First-principles data

Within GGA-PBE, NbMnGe (P-62m) is found to have a magnetic moment of 0.7 Bohr magnetons per atom.
Within GFN1-xTB (tight binding), 4H-carborundum (-0.5% isotropic strain within the (10-10) plane) is found to have a calculated E_g of 2.4 eV. In experiments on unstrained SiC (4H, P63mc), the band gap is 3.3 eV (indirect).
Within r²SCAN, Cu15Al4 (P4/mmm) (-1% isotropic strain within the (001) plane) is found to have a (001) out-of-plane strain of 1.339 %.
alpha-silver antimony disulfide (C2/c) (-0.75% uniaxial deformation along [001]) was studied in r²SCAN, where its direction-averaged hole mass m_h (harmonic mean) equals 1.263 m₀, its energy relative to the unstrained structure equals 0.159 meV per atom and its longitudinal stress in uniaxial tension (+) or compression (−) equals -0.269 GPa.
Within rVV10, WMoBi2Cl2 (P-6m2) is found to have a magnetic moment of 0.2 Bohr magnetons per atom.
Ti2ZrS6 (P-3m1) (keeping the Hf2ZrS6 lattice) was studied in r2SCAN+D3(BJ), where its mean NN distance equals 2.504 Å and its mean distance d_avg of the 6 nearest atoms from the Ti site equals 2.477 Å.
Within GGA-PBE, sodium metaniobate (NaNbO3) (R3c) (-0.75% uniaxial deformation along [0001]) is found to have an energy relative to the unstrained structure of 0.398 meV per atom and a longitudinal stress in uniaxial tension (+) or compression (−) of -1.166 GPa.
Within PBE+D3(BJ), AsPSeTe2 (R3m) is found to have a C33 of 51.62 GPa, a C44 of 28.28 GPa, a ν_H of 0.224, an isotropic aggregate V_P of 3.788 km s⁻¹, a transverse elastic wave velocity in the polycrystal of 2.260 km s⁻¹ and an elastic Debye temperature θ_D of 257.0 K.